Simulation summary

At the MPB, on r²SCAN+rVV10 with the gap of HSE06 level, In4Te7Se3 (space group Pm, No. 6) shows a smallest centre-to-centre separation of a waveguide pair at λ = 1550 nm of 874 nm.